Calculated properties

crystal  symmetry  theory  remark  result
GdSb(100) (Fm-3m)/TiN(100) (Fm-3m) stack, lattice match 2  -  r2SCAN+rVV10  -  work of separation 1.18 J m-2; d_min (film–substrate) 2.67 Å; contact potential difference V_CPD 1.31 eV
Ni3N(0001) (P6322)/TaN(100) (Fm-3m) stack, lattice match 2  -  r2SCAN+rVV10  -  work of separation 3.55 J m-2; d_min (film–substrate) 2.42 Å; contact potential difference V_CPD 2.34 eV
Y4Al2O  I4/mmm  r2SCAN  -  magnetization M 0.00 μB/atom
ScAlN2(010) (Pmc21) [wurtzite (10-10)]/ScNbO4(010) (P2/c) stack  -  r2SCAN+rVV10  -  work of separation 1.75 J m-2; d_min (film–substrate) 2.13 Å; interface dipole potential step ΔV -0.905 eV
Si0.7Be0.3O1.7 deposited on GaN  -  dielectric-dependent PBE0  a learned potential made the glass  theoretical band-gap energy of the gate insulator 9.05 eV
WSi  #129  r2SCAN, for its lowest face  -  E_surf 2.47 J m-2; work function Φ 4.52 eV
WB(001) (I41/amd)/TiP2S6(110) (Fdd2) stack  -  r2SCAN+rVV10  -  d_min (film–substrate) 1.82 Å; interface dipole potential step ΔV -0.882 eV
Ta(110) (Im-3m) contact to CaTa4O11(11-20) (P6322)  -  r2SCAN+rVV10 with HSE06 band edges  this method failed a lab check: a barrier's change between two metals on one substrate  Schottky barrier height for electrons 0.914 eV; Schottky barrier height for holes 4.04 eV
YLuO3/Ba0.5Sr0.5Hf0.25Ti0.75O3 heterojunction on YLuO3(001)  -  a dielectric-dependent hybrid + SOC  this method failed a lab check: barrier for electrons  barrier height for electrons going from the first layer to the second layer -3.17 eV
Cu(111)/single-layer ZrSe3 junction  -  r2SCAN+rVV10  the sheet didn't stay whole  unrelaxed W_sep 1.49 J m-2; equilibrium interlayer distance d_eq 2.33 Å; WF of the contact 4.96 eV; ΔE_vac on adding the sheet -0.00984 eV
Fm-3m LaN(100) on F-43m AlP(110)  -  r2SCAN+rVV10 with HSE06 band edges  -  barrier height for holes going from the film to the substrate -0.459 eV; barrier height for electrons going from the substrate to the film -2.08 eV
ZnSnAs2(110) (I-42d)/SiO2(10-11) (P3221) heterojunction, lattice match 2  -  r2SCAN+rVV10 with HSE06 band edges  -  barrier height for holes going from the film to the substrate 3.60 eV; barrier height for electrons going from the substrate to the film -3.62 eV
NiB(010) (Cmcm) contact to Cu2ZnSiS4(010) (Pmn21)  -  r2SCAN+rVV10 with HSE06 band edges  this method failed a lab check: a barrier's change between two metals on one substrate  Schottky barrier height for electrons 1.94 eV; Schottky barrier height for holes 0.764 eV
Ta2GaC(0001) (P63/mmc) contact to CaIn2P2(0001) (P63/mmc)  -  r2SCAN+rVV10 with HSE06 band edges  this method failed a lab check: a barrier's change between two metals on one substrate  Schottky barrier height for electrons 1.20 eV; Schottky barrier height for holes -0.0578 eV
Ni(111)/MgTiO3(0001) (ilmenite type) stack  -  r2SCAN+rVV10  -  interlayer distance at the interface 2.20 Å
InAs(110) (F-43m)/BaAgP(10-10) (P63/mmc) heterojunction, lattice match 2  -  r2SCAN+rVV10 with HSE06 band edges  -  barrier height for holes going from the film to the substrate -0.765 eV; barrier height for electrons going from the substrate to the film -1.21 eV